First-principles data

Fr2CdS2 [Ibam] was studied in r2SCAN+rVV10, where its c-axis hole effective mass equals 2.7 mₑ, its hole effective mass along the a axis equals 2.9 mₑ and its hole eff. mass (b direction) equals 8.1 mₑ.
C6H11N3O3 [P21] was studied in r2SCAN+rVV10, where its effective mass of holes at 5° to the a-axis equals 1.9 mₑ, its hole mass 5° off the ab-plane normal equals 5.1 mₑ and its hole eff. mass (b direction) equals 18 mₑ.
CuSr2O2I2 [I4/mmm] was studied in r2SCAN+rVV10, where its effective hole mass parallel to the ab plane equals 0.44 mₑ.
Within r2SCAN+U, Ra4NiRe2O12 [R-3m] is found to have an effective hole mass parallel to the ab plane of 2.5 mₑ and a c-axis hole effective mass of 9.3 mₑ.
AmBa2K3O6 [C2/m] was studied in r2SCAN, where its effective mass of holes at 2° to the a-axis equals 5.3 mₑ, its hole eff. mass (b direction) equals 7.2 mₑ and its hole mass 2° off the ab-plane normal equals 13 mₑ.
BiCdS2Br [C2/m] was studied in r2SCAN, where its hole eff. mass (b direction) equals 0.92 mₑ, its effective hole mass along a direction tilted 4° from the normal to the b–c plane equals 1.0 mₑ and its hole effective mass at 4 degrees from the crystallographic c direction equals 1.8 mₑ.
Within r2SCAN+rVV10, In4Te3 [Pnnm] is found to have a hole eff. mass (b direction) of 0.095 mₑ, a c-axis hole effective mass of 0.45 mₑ and a hole effective mass along the a axis of 0.67 mₑ.
Within r2SCAN, BiZnSrH [P3m1] is found to have an effective hole mass parallel to the ab plane of 0.17 mₑ and a c-axis hole effective mass of 1.0 mₑ.